r²SCAN+D4 run on mercury monochloride (HgCl) (I4/mmm, #139) (remark: the highest polar mode's) finished: TO phonon frequency at Γ = 228 cm^-1